DFT results

crystal; space group; system; functional; remark; result
alpha-quartz SiO2; P3221; Ge on Si's site next to a vacancy of O, charge -1, spin 1/2, about C1 symmetry; r²SCAN on HSE06 geometries; a lower, rearranged state exists; "total spin population on the Ge atoms 0.33 electrons; total spin population on the O atoms 0.30 electrons; total spin population on the Si atoms 0.37 electrons"
hexagonal germania; -; O-site N, charge state +1, total spin 1, approximate point group C1; DD-PBE0 on HSE06 geometries; a lower, rearranged state exists; "total spin population on the Ge atoms -0.01 electrons; total spin population on the N atoms 1.87 electrons; total spin population on the O atoms 0.14 electrons"
HfZrO4 (HZO); Pc; Hf-site Ge, polar orthorhombic, layer-by-layer Hf/Zr ordering on (001), defect charge -1, total spin 1/2, defect point group ≈ C1; r²SCAN on HSE06 geometries; this charge is never the stable one; "total spin population on the Ge atoms 0.46 electrons; total spin population on the Hf atoms 0.02 electrons; total spin population on the O atoms 0.48 electrons; total spin population on the Zr atoms 0.04 electrons"
c-silicon; -; pair made of a substitutional Ge atom and a substitutional Zn atom, 0 charge state, spin-1, near-Cs symmetry; hybrid DFT (HSE06); the ground state is unsure; "total spin population on the Ge atoms 0.26 electrons; total spin population on the Si atoms 1.49 electrons; total spin population on the Zn atoms 0.25 electrons"
zinc-blende SiGe; -; pair made of Ge-site P and the Si vacancy, ordered alloy, q = -2, S = 1/2, near-Cs symmetry; DD-PBE0 on HSE06 geometries; -; "total spin population on the Ge atoms 0.59 electrons; total spin population on the P atoms 0.01 electrons; total spin population on the Si atoms 0.41 electrons"
β-silicon nitride; -; N-site Ge, 0 charge state, spin-1/2, at the N site with 3 Si neighbors at an average distance of 1.73 Å, near-C_3h symmetry; r²SCAN on HSE06 geometries; this charge is never the stable one; "total spin population on the Ge atoms 0.54 electrons; total spin population on the N atoms 0.35 electrons; total spin population on the Si atoms 0.11 electrons"
bixbyite indium(III) oxide; -; pair made of In-site Ge and O-site N, charge state +3, total spin 1/2, In site with CN = 6 (avg. In–O 2.19 Å), point group ≈ C1; r²SCAN on HSE06 geometries; -; "total spin population on the Ge atoms -0.01 electrons; total spin population on the In atoms 0.02 electrons; total spin population on the N atoms 0.69 electrons; total spin population on the O atoms 0.29 electrons"